{"formula": "V₄Cr₂Ga₃N₃", "sg": "C2/c", "xc": "r2SCAN", "mean Bader atomic volume of vanadium [Å3]": 9.5, "mean Bader atomic volume of chromium [Å3]": 10.3, "mean Bader atomic volume of gallium [Å3]": 17.4, "mean Bader atomic volume of nitrogen [Å3]": 9.7}